Calculated properties

We ran r2SCAN+rVV10 on Ca₄Sb₂N in I4/mmm, No. 139 and found that its reflectivity at 450 nm is 25 %, its reflectivity at 550 nm is 17 %, its reflectivity at 633 nm is 10 % and its reflectivity at 650 nm is 9 %. We ran DFT (r2SCAN) on Al₄Ni₂LuCa in Amm2, No. 38 and found that its reflectivity at 450 nm is 54 %, its reflectivity at 550 nm is 51 %, its reflectivity at 633 nm is 51 % and its reflectivity at 650 nm is 52 %.